DFT results

| crystal | space group | method | remark | energy of mixing from Zn2GaAl3O8 and Zn2GaIn3O8 in the R-3m structure [meV/atom] |
|---|---|---|---|---|
| Zn2GaAl2InO8 | C2/m | PBE+D3 | doubtful: it includes the strain energy of another functional's geometry | 30.06 |